orthorhombic FeCoAl₁₂ (space group Amm2) by DFT (r2SCAN) → unit cell dimension a 8.641 Å, unit-cell parameter b 7.380 Å, cell length c 6.409 Å